bare Pt(111) surface, surface Pt atom (bonded to 9 Pt, and to Cl of the adsorbate; level with the adsorbate-free surface's top heavy atom; one of 4 alike) beside the adsorbed product of the step TaCl5 → TaCl4* + Cl*, coverage = 0.94/nm2 | r2SCAN+rVV10 (remark: the program warned about the relaxation's electronic state; the product may have lower forms) | smallest bonded Pt–Pt distance 2.68 Å | longest Pt–Pt bond length 2.97 Å | Pt–Cl bond length to the adsorbate 2.47 Å